Formula; Symmetry; Method; Volume [Å³/atom]
TaNbMoP3; Cm; PET-OMat-S (machine-learned potential); 15.5